Calculations on ZnAuAg3 (Cm, No. 8) with HSE06 hybrid DFT (remark: doubtful: it includes the strain energy of another functional's geometry) yield an alloy formation enthalpy from the C2/m parent compounds Au2Ag3 and Zn2Ag3 of -24.47 meV per atom.